First-principles data

According to transition-state theory on optB88-vdW//r2SCAN+rVV10, FC6H4NH2 adsorbed on methyl-functionalized amorphous SiO2 (model of SiOCH) with 2.8 Si-CH3/nm² and 1.4 OH/nm² (in-plane cell area 1.45 nm²) (remark: not checked against measurements; one patch of a glass that a learned potential made; the slab may have a lower form) has an Arrhenius desorption activation energy of the intact molecule at 250 °C of 1.04 eV, a log10 of the rate constant for non-dissociative desorption in s⁻¹ at 150 °C of 5.4, a log10 of the rate constant for non-dissociative desorption in s⁻¹ at 250 °C of 7.8, a log10 of the rate constant for non-dissociative desorption in s⁻¹ at 350 °C of 9.4 and a log10 of the rate constant for non-dissociative desorption in s⁻¹ at 450 °C of 10.5.